Crystal & Symmetry & Functional & Result \\
\hline
NiRhPd4 & C2/m, monoclinic & r2SCAN meta-GGA & shear modulus 72.8 GPa; Young's modulus 194 GPa; Poisson ratio 0.33; density 11.4 g/cm³; hydrostatic bulk modulus 188 GPa; universal anisotropy index 0.90 \\
Th2Al2Se & R-3m, rhombohedral & r2SCAN+rVV10 & reflectance (450 nm) 49 %; reflectance (550 nm) 47 %; reflectance (633 nm) 51 %; reflectance (650 nm) 53 % \\
BiZrIrO6 & P-31c, trigonal & r2SCAN meta-GGA & states at Fermi level with spin-orbit coupling 0.18 per eV per atom \\
Y3Sc5S8 & R-3m, rhombohedral & r2SCAN meta-GGA & states at the Fermi level 0.53 per eV per atom \\
La3Ru2Au & P4/mmm & r2SCAN meta-GGA & permittivity at 633 nm (ε1) 2.3; permittivity at 633 nm (ε2) 23 \\
RbPbFeBr5 & C2/c & r2SCAN+U+rVV10 shifted to the HSE06 gap & onset of direct absorption at 1 per μm 3.62 eV; calculated onset above band gap 0.28 eV; onset of direct absorption at 10 per μm 4.62 eV; direct absorption at 589 nm 0.00 per μm; efficiency of an ideal solar cell 0.5 μm thick by direct absorption 0.9 % \\
CaIn2SnO6 & R3, rhombohedral & r2SCAN meta-GGA & hole mass (in the ab plane) 5.4 m_e; hole mass (along c) 8.4 m_e \\
TaVMoFe & F-43m, cubic & r2SCAN meta-GGA & volume 14.6 Å³ per atom \\
Ba2Pt3InGa4 & P-4m2 & r2SCAN meta-GGA & elastic constant (C11) 109 GPa; elastic constant (C12) 62.9 GPa; elastic constant (C13) 71.8 GPa; elastic constant (C33) 113 GPa; elastic constant (C44) 34.4 GPa; elastic constant (C66) 7.6 GPa \\
Sc5Zr3 & Pmn21, orthorhombic & r2SCAN meta-GGA & shear modulus 37.7 GPa; Young's modulus 95.7 GPa; Poisson ratio 0.27; density 4.28 g/cm³; hydrostatic bulk modulus 69.1 GPa; universal anisotropy index 0.04 \\
Y5Cu2Au & I4/mcm, tetragonal & r2SCAN meta-GGA & mean Bader basin volume (Y) 19.6 Å³; mean Bader basin volume (Cu) 28.3 Å³; mean Bader basin volume (Au) 42.4 Å³ \\
MoSi2O6 & C2/c, monoclinic & r2SCAN+U & magnetisation 0.21 T \\